Crystal  Space group  Functional  Result  expt.
Ag₂Ge₂O₇  No. 15  DFT-r2SCAN  density 5.07 g/cm³; energy above competing phases 178 meV/atom; cohesive energy 3.91 eV/atom  -
BiB3O6  C2  r2SCAN+rVV10  density 5.18 g/cm³; energy above competing phases 37 meV/atom; cohesive energy 6.19 eV/atom  density = 5.033 g/cm³ (α, single crystal)
BaSrTi₂O₆  No. 225  DFT-r2SCAN  density 5.60 g/cm³; cohesive energy 6.44 eV/atom  -
B₃AsO₆  No. 5  r2SCAN+rVV10  density 3.25 g/cm³; energy above competing phases 11 meV/atom; cohesive energy 6.16 eV/atom  -
LiInGeSe₄  No. 82  r2SCAN+rVV10  density 4.52 g/cm³; energy above competing phases 8 meV/atom; cohesive energy 3.44 eV/atom  -
K₈Zn₈Mo₁₂O₄₇(O₂)  No. 1  DFT-r2SCAN  density 3.93 g/cm³; energy above competing phases 38 meV/atom; cohesive energy 4.98 eV/atom  -
Zr₃C₂  No. 164  r2SCAN+rVV10  density 6.32 g/cm³; energy above competing phases 39 meV/atom; cohesive energy 7.54 eV/atom; states at Fermi level 0.38 per eV per atom  -
Mn3Sc2Te3O18  R32  r2SCAN+rVV10  density 5.21 g/cm³; energy above competing phases 47 meV/atom; cohesive energy 4.93 eV/atom  -
Mg₁₀Zn₁₁Al₂Si₂₁P₄₄  No. 5  LAK  density 2.77 g/cm³; energy above competing phases 15 meV/atom  -
YPa₃V₄WSi₃O₂₈  No. 1  r2SCAN+U  density 3.81 g/cm³; energy above competing phases 68 meV/atom  -
LuMg7  P-43m  DFT-r2SCAN  density 3.05 g/cm³; energy above competing phases 29 meV/atom; cohesive energy 2.03 eV/atom; states at Fermi level 0.60 per eV per atom  -
Na2HfTe3  R-3  r2SCAN+rVV10  density 5.75 g/cm³; energy above competing phases -46 meV/atom; cohesive energy 3.83 eV/atom  -
La11Se  P4/nmm  r2SCAN+rVV10  density 5.90 g/cm³; cohesive energy 4.44 eV/atom; states at Fermi level 0.856 per eV per atom  -
Nd11Se8S8  P-4  DFT-r2SCAN  density 6.07 g/cm³; energy above competing phases 30 meV/atom; states at Fermi level 0.30 per eV per atom  -
TlBa₂TaO₆  No. 148  DFT-r2SCAN  density 8.39 g/cm³; energy above competing phases -38 meV/atom; cohesive energy 5.77 eV/atom  -
SrYRh₂  No. 59  DFT-PBEsol  density 6.67 g/cm³; energy above competing phases 178 meV/atom; states at Fermi level 0.83 per eV per atom  -
ZrIrSi  No. 62  DFT-r2SCAN  density 10.75 g/cm³; energy above competing phases -117 meV/atom; cohesive energy 7.03 eV/atom; states at Fermi level 0.57 per eV per atom  -
GdHf6TaO16  P1  HSEsol  density 10.05 g/cm³; energy above competing phases 34 meV/atom  -
TiP₂  No. 140  DFT-r2SCAN  density 4.03 g/cm³; energy above competing phases 37 meV/atom; cohesive energy 4.67 eV/atom; states at Fermi level 0.16 per eV per atom  TiP2 (phase not stated): density = 4.272 g/cm³ (X-ray)
Cs₂La₂Ti₃O₁₀  No. 139  DFT-r2SCAN  density 5.67 g/cm³; energy above competing phases 3 meV/atom; cohesive energy 6.32 eV/atom  -
Zn2In2GaAs3Te2  P1  r2SCAN+rVV10  density 5.62 g/cm³; cohesive energy 3.00 eV/atom  -
Ga₆SbIO₁₄F₂  No. 44  optB86b-vdW  density 5.99 g/cm³; energy above competing phases 17 meV/atom  -
TlCuSc2S4  P2/m  r2SCAN+rVV10  density 4.96 g/cm³; energy above competing phases 3 meV/atom; cohesive energy 4.96 eV/atom  -
Mg₄Fe₇Cr(SO₄)₈F₈  No. 2  r2SCAN+U  density 3.33 g/cm³; energy above competing phases 66 meV/atom  -